Simulation summary

r2SCAN+rVV10 predicts that MnSe2 (manganese diselenide) (space group R-3m, #166) has a number of electrons in occupied 3d states per Mn atom of 5.3, a Mn 3d-band center vs. EF (occupied states) of -3.68 eV, a number of electrons in occupied 4p states per Se atom of 4.5 and a Se 4p-band center vs. EF (occupied states) of -3.21 eV. DFT-r2SCAN gives AuN2Sc4Sn (space group P-6m2, #187) a number of electrons in occupied 5p states per Sn atom of 2.9, a Sn 5p-band center vs. EF (occupied states) of -2.95 eV, a number of electrons in occupied 2p states per N atom of 4.2 and a N 2p-band center vs. EF (occupied states) of -4.19 eV. r2SCAN+rVV10 predicts that Cs4I8K3Rb (space group R-3m, #166) has a number of electrons in occupied 5p states per Cs atom of 6.0, a band center ε_5p − E_VBM of occupied Cs states of -6.93 eV, a number of electrons in occupied 4p states per Rb atom of 6.0, a band center ε_4p − E_VBM of occupied Rb states of -9.26 eV, a number of electrons in occupied 3p states per K atom of 6.0 and a band center ε_3p − E_VBM of occupied K states of -12.27 eV. r2SCAN+rVV10 predicts that LaPS4 (space group I41/acd) has a number of electrons in occupied 5d states per La atom of 1.7, a number of electrons in occupied 4f states per La atom of 0.2, a band center ε_4f − E_VBM of occupied La states of -1.04 eV, a number of electrons in occupied 3p states per P atom of 2.8, a number of electrons in occupied 3p states per S atom of 4.6 and a band center ε_3p − E_VBM of occupied S states of -2.00 eV. DFT-r2SCAN predicts that HfZr4Ru (space group C2/m) has a number of electrons in occupied 5d states per Hf atom of 2.9, a Hf 5d-band center vs. EF (occupied states) of -1.67 eV, a number of electrons in occupied 4d states per Zr atom of 3.1, a Zr 4d-band center vs. EF (occupied states) of -1.77 eV, a number of electrons in occupied 4d states per Ru atom of 7.4 and a Ru 4d-band center vs. EF (occupied states) of -2.56 eV. DFT-r2SCAN gives Au2BaLa (space group P4/mmm, #123) a number of electrons in occupied 5p states per Ba atom of 6.0, a Ba 5p-band center vs. EF (occupied states) of -14.37 eV, a number of electrons in occupied 5d states per La atom of 2.4, a La 5d-band center vs. EF (occupied states) of -2.52 eV, a number of electrons in occupied 4f states per La atom of 0.2 and a La 4f-band center vs. EF (occupied states) of -2.45 eV. DFT-r2SCAN predicts that FeGe2IrMg2 (space group Ibam, #72) has a number of electrons in occupied 3d states per Fe atom of 6.8, a Fe 3d-band center vs. EF (occupied states) of -3.01 eV, a number of electrons in occupied 5d states per Ir atom of 8.3, an Ir 5d-band center vs. EF (occupied states) of -3.42 eV, a number of electrons in occupied 4s states per Ge atom of 1.6 and a Ge 4s-band center vs. EF (occupied states) of -9.38 eV. r2SCAN+rVV10 predicts that TlYMgCl6 (space group P-31c) has a number of electrons in occupied 6s states per Tl atom of 2.0, a band center ε_6s − E_VBM of occupied Tl states of -2.67 eV, a number of electrons in occupied 6p states per Tl atom of 0.7, a number of electrons in occupied 4d states per Y atom of 1.6, a number of electrons in occupied 3p states per Cl atom of 5.5 and a band center ε_3p − E_VBM of occupied Cl states of -2.01 eV. r2SCAN+rVV10 gives C22H14Br2F4N6O2Zn (space group C2) a number of electrons in occupied 2p states per N atom of 3.5, a band center ε_2p − E_VBM of occupied N states of -5.05 eV, a number of electrons in occupied 1s states per H atom of 0.6, a band center ε_1s − E_VBM of occupied H states of -6.32 eV, a number of electrons in occupied 4p states per Br atom of 5.7 and a band center ε_4p − E_VBM of occupied Br states of -0.99 eV. DFT-r2SCAN gives MnSe3Th (space group Cmcm, #63) a number of electrons in occupied 3d states per Mn atom of 5.3, a band center ε_3d − E_VBM of occupied Mn states of -3.06 eV, a number of electrons in occupied 6d states per Th atom of 2.3, a number of electrons in occupied 5f states per Th atom of 0.6, a band center ε_5f − E_VBM of occupied Th states of -1.90 eV and a number of electrons in occupied 4p states per Se atom of 4.7. DFT-r2SCAN gives CaO4PRb (space group P2_1/m, #11) a number of electrons in occupied 4p states per Rb atom of 6.0, a band center ε_4p − E_VBM of occupied Rb states of -8.65 eV, a number of electrons in occupied 3p states per P atom of 1.1, a band center ε_3p − E_VBM of occupied P states of -4.34 eV, a number of electrons in occupied 2p states per O atom of 5.1 and a band center ε_2p − E_VBM of occupied O states of -2.06 eV. DFT-r2SCAN predicts that Eu4Cd2TlPb (space group P4/mmm) has a number of electrons in occupied 6p states per Pb atom of 3.0 and a Pb 6p-band center vs. EF (occupied states) of -1.56 eV. DFT-r2SCAN predicts that Al10Ba3O20Ti (space group C2/m, #12) has a number of electrons in occupied 5p states per Ba atom of 5.9, a band center ε_5p − E_VBM of occupied Ba states of -10.00 eV, a number of electrons in occupied 3p states per Al atom of 0.7, a band center ε_3p − E_VBM of occupied Al states of -3.26 eV, a number of electrons in occupied 3d states per Ti atom of 1.9 and a band center ε_3d − E_VBM of occupied Ti states of -3.13 eV. DFT-r2SCAN gives ZrNi2Ga4 (space group Pnma) a number of electrons in occupied 4d states per Zr atom of 3.2, a Zr 4d-band center vs. EF (occupied states) of -2.51 eV, a number of electrons in occupied 3d states per Ni atom of 8.9, a Ni 3d-band center vs. EF (occupied states) of -2.22 eV, a number of electrons in occupied 4s states per Ga atom of 1.1 and a Ga 4s-band center vs. EF (occupied states) of -6.94 eV. DFT-r2SCAN predicts that NaPtCd2 (space group Fm-3m) has a number of electrons in occupied 5d states per Pt atom of 9.4, a Pt 5d-band center vs. EF (occupied states) of -2.77 eV, a number of electrons in occupied 4d states per Cd atom of 10 and a Cd 4d-band center vs. EF (occupied states) of -9.08 eV. DFT-r2SCAN gives Al5Mn (space group P-62m, #189) a number of electrons in occupied 3d states per Mn atom of 5.9, a Mn 3d-band center vs. EF (occupied states) of -2.32 eV, a number of electrons in occupied 3p states per Al atom of 2.2 and an Al 3p-band center vs. EF (occupied states) of -4.42 eV. DFT-r2SCAN predicts that GaHfTa2N2 (space group P63/mmc) has a number of electrons in occupied 4s states per Ga atom of 1.1, a Ga 4s-band center vs. EF (occupied states) of -7.19 eV, a number of electrons in occupied 4p states per Ga atom of 2.2, a Ga 4p-band center vs. EF (occupied states) of -3.95 eV, a number of electrons in occupied 5d states per Hf atom of 2.4 and a Hf 5d-band center vs. EF (occupied states) of -5.62 eV. DFT-r2SCAN predicts that InPtSr2 (space group Amm2, #38) has a number of electrons in occupied 5d states per Pt atom of 9.4, a Pt 5d-band center vs. EF (occupied states) of -2.77 eV, a number of electrons in occupied 5s states per In atom of 1.6, an In 5s-band center vs. EF (occupied states) of -5.58 eV, a number of electrons in occupied 5p states per In atom of 2.8 and an In 5p-band center vs. EF (occupied states) of -1.84 eV. r2SCAN+rVV10 gives K3Pb2S6U (space group C2/m, #12) a number of electrons in occupied 5f states per U atom of 2.8, a band center ε_5f − E_VBM of occupied U states of -0.76 eV, a number of electrons in occupied 3p states per S atom of 4.7 and a band center ε_3p − E_VBM of occupied S states of -1.83 eV. DFT-r2SCAN predicts that AgIn4Ni (space group P4/mmm, #123) has a number of electrons in occupied 5p states per In atom of 2.1 and an In 5p-band center vs. EF (occupied states) of -3.26 eV. DFT-r2SCAN gives Al2LaPtSi (space group I4mm, #107) a number of electrons in occupied 5d states per La atom of 2.3, a La 5d-band center vs. EF (occupied states) of -2.70 eV, a number of electrons in occupied 4f states per La atom of 0.2, a La 4f-band center vs. EF (occupied states) of -1.95 eV, a number of electrons in occupied 5d states per Pt atom of 9.0 and a Pt 5d-band center vs. EF (occupied states) of -4.23 eV. DFT-r2SCAN gives Ag4AuGa4 (space group I4/mmm, #139) a number of electrons in occupied 4p states per Ga atom of 2.2 and a Ga 4p-band center vs. EF (occupied states) of -4.08 eV. r2SCAN+U predicts that Rb2NpI2Cl4 (space group I4/mmm) has a number of electrons in occupied 4p states per Rb atom of 6.0, a band center ε_4p − E_VBM of occupied Rb states of -9.64 eV, a number of electrons in occupied 6d states per Np atom of 2.3, a number of electrons in occupied 5f states per Np atom of 3.8, a band center ε_5f − E_VBM of occupied Np states of -0.84 eV and a number of electrons in occupied 5p states per I atom of 5.4. DFT-r2SCAN gives AgAu3Ga2 (space group C2/c) a number of electrons in occupied 4p states per Ga atom of 2.4 and a Ga 4p-band center vs. EF (occupied states) of -4.09 eV.